[r²SCAN] Al₃CuSe₅ [P1]: elastic tensor component C11 = 66.4 GPa, elastic tensor component C12 = 35.0 GPa, elastic tensor component C13 = 32.6 GPa, elastic tensor component C22 = 87.1 GPa, elastic tensor component C23 = 21.3 GPa, elastic tensor component C33 = 80.6 GPa
[r²SCAN] Rh₂CaB₂N [I4/mmm]: elastic tensor component C11 = 252 GPa, elastic tensor component C12 = 180 GPa, elastic tensor component C13 = 146 GPa, elastic tensor component C33 = 327 GPa, elastic tensor component C44 = 67.9 GPa, elastic tensor component C66 = 138 GPa
[r²SCAN] Ca2NiCu [P21/m]: elastic tensor component C11 = 65.5 GPa, elastic tensor component C12 = 32.7 GPa, elastic tensor component C13 = 24.4 GPa, elastic tensor component C22 = 78.3 GPa, elastic tensor component C23 = 31.1 GPa, elastic tensor component C33 = 71.4 GPa
[r2SCAN+rVV10] Ti2Te3Se [Pm]: elastic tensor component C44 = 14.4 GPa, elastic tensor component C55 = 12.8 GPa, elastic tensor component C66 = 34.6 GPa, elastic tensor component C15 = -4.4 GPa, elastic tensor component C25 = 4.6 GPa, elastic tensor component C35 = -0.2 GPa
[r²SCAN] Cu₂C₅NH₄SCl [Pc]: elastic tensor component C44 = 12.1 GPa, elastic tensor component C55 = 9.2 GPa, elastic tensor component C66 = 6.3 GPa, elastic tensor component C15 = -4.0 GPa, elastic tensor component C25 = -6.0 GPa, elastic tensor component C35 = -5.2 GPa
[r²SCAN] MoSc₂Ba₃O₉ [P3̄m1]: elastic tensor component C11 = 262 GPa, elastic tensor component C12 = 83.3 GPa, elastic tensor component C13 = 79.5 GPa, elastic tensor component C33 = 264 GPa, elastic tensor component C44 = 86.4 GPa, elastic tensor component C14 = 2.9 GPa
[r²SCAN] TiSi [Cmcm]: elastic tensor component C44 = 78.2 GPa, elastic tensor component C55 = 163 GPa, elastic tensor component C66 = 75.3 GPa
[r2SCAN+U+rVV10] TiKCl₃ [P1]: elastic tensor component C11 = 38.9 GPa, elastic tensor component C12 = 10.3 GPa, elastic tensor component C13 = 10.2 GPa, elastic tensor component C22 = 25.9 GPa, elastic tensor component C23 = 11.3 GPa, elastic tensor component C33 = 24.5 GPa
[r2SCAN+rVV10] Zn₂Ba₃P₄ [C2/m]: elastic tensor component C46 = 8.7 GPa
[r²SCAN] SnMgSc [I4/mmm]: elastic tensor component C11 = 113 GPa, elastic tensor component C12 = 54.6 GPa, elastic tensor component C13 = 26.9 GPa, elastic tensor component C33 = 143 GPa, elastic tensor component C44 = 30.2 GPa, elastic tensor component C66 = 65.4 GPa
[r²SCAN] ZnBi₃Ba₄O₁₂ [Im3̄m]: elastic tensor component C11 = 216 GPa, elastic tensor component C12 = 74.8 GPa, elastic tensor component C44 = 69.2 GPa
[r²SCAN] Ce [Cmcm]: elastic tensor component C11 = 77.2 GPa, elastic tensor component C12 = 20.1 GPa, elastic tensor component C13 = 8.6 GPa, elastic tensor component C22 = 77.2 GPa, elastic tensor component C23 = 39.2 GPa, elastic tensor component C33 = 136 GPa